Calculated properties

When one HF molecule in H-containing amorphous SiOCN (11 at.% H, simulated as Si40O40N18C10H14) (at one cell's bottleneck, in a ring of 12 Si, 1 C, 5 N and 6 O atoms, centred 2.33 Å from the nearest atom of the undisturbed glass, closest contact H to H 1.78 Å, at the transition state) is calculated with r2SCAN+rVV10 (remark: the glass is a bond-switching model; for the intact gas, which may also react with the glass; one of the path's saddles is unconfirmed, so the barrier may be too low), the rigid-host harmonic ω_max of the guest is 3900 cm⁻¹, the 2nd highest harmonic frequency of the guest (host atoms fixed) is 420 cm⁻¹, the harmonic vibrational frequency of the guest's 3rd highest mode with the glass atoms frozen is 170 cm⁻¹, the guest harm. vib. freq. (4th highest, glass fixed) is 90 cm⁻¹ and the guest harm. vib. freq. (5th highest, glass fixed) is 70 cm⁻¹. When Si at the N position (SiN) in YAl3N4 (space group Cm) (ordered alloy, Wyckoff position 2a, coordinated by 4 Al at an average distance of 2.02 Å) is calculated with HSE06 hybrid DFT (remark: this charge state isn't settled), the minimum Si–N interatomic distance in charge state +5 is 1.73 Å, the distance of the Si atom from the lattice site, charge +5 is 1.84 Å, the minimum Si–N interatomic distance in charge state +4 is 1.74 Å, the distance of the Si atom from the lattice site, charge +4 is 1.91 Å, the minimum Si–N interatomic distance in charge state +2 is 1.75 Å and the distance of the Si atom from the lattice site, charge +2 is 0.29 Å. We ran r2SCAN-D4//ωB97X-D3(BJ) on the gas-phase dissociative electron attachment e⁻ + Ir(MeCp)2 → Ir(MeCp)⁻ + MeCp (remark: not checked against measurements) and found that its thermodynamic threshold (T = 0 K) is 3.27 eV. When the reaction N-H* + HfCl4 → N-HfCl3* + HCl at a full inhibitor layer of acetic acid (bound by AcOH + NH2* → C2H3O2* + NH3; 4.3 per nm²), less one molecule per cell, on a-Si3N4 with 4.3 NH2/nm² and 4.3 NH/nm² (1.16 nm² supercell, gas pressure 10 Pa) is calculated with transition-state theory on r2SCAN+rVV10 (remark: not checked against measurements; its edge-sharing tetrahedra may be unusually reactive; one patch of a glass that a learned potential made; the slab has a lower form; with estimated vibrations), the log10 of the net turnover frequency in s⁻¹ at 150 °C, neglecting competing reactions is -5.6, the log10 of the net turnover frequency in s⁻¹ at 250 °C, neglecting competing reactions is -2.0 and the log10 of the net turnover frequency in s⁻¹ at 350 °C, neglecting competing reactions is 0.4.